First-principles data

With r²SCAN, we obtain for Ag2Cr3SeS5Te (No. 143) (remark: doubtful: it includes the strain energy of another functional's geometry) a mixing energy relative to Ag2Cr3S6Te and Ag2Cr3Se6Te in the P-62m structure of -3.239 meV atom⁻¹.
With PBEsol, we obtain for Ag2Cr3Se4S2Te (No. 143) (remark: doubtful: the cell and its end members may not have kept one structure) a mixing energy relative to Ag2Cr3S6Te and Ag2Cr3Se6Te in the P-62m structure of -1.760 meV atom⁻¹.